Formula & Space group & Case & Method & Result \\
\hline
NiZnAg2O4 & C2/c, No. 15 & - & r2SCAN meta-GGA & bulk modulus B 155 GPa \\
CuNi2Sb2 & P-6m2, No. 187 & - & r2SCAN meta-GGA & atomic volume 16.4 Å^3/atom \\
CoNiBe2 & Fm-3m & (100) surface, no spin & r2SCAN meta-GGA & E_surf 2.99 J/m² \\
Al2CuRu (102) surface & P4/mmm, No. 123 & - & r2SCAN meta-GGA & work function φ 4.82 eV \\
CaHg2Cd2O5HCl & C2/m, No. 12 & - & HSE06 hybrid DFT & theoretical band gap Eg 1.91 eV \\
Sc3CaSiAs & P4/nmm, No. 129 & - & r2SCAN meta-GGA & enthalpy of formation -0.88 eV per atom \\
Bi3NbV2O12 & P-4 & - & r2SCAN meta-GGA & D_calc 7.03 g/cm³; cohesive energy of the solid 5.31 eV per atom \\
Sc2NaB3 & P-3m1, No. 164 & - & r²SCAN+rVV10 & atomic volume 14.4 Å^3/atom \\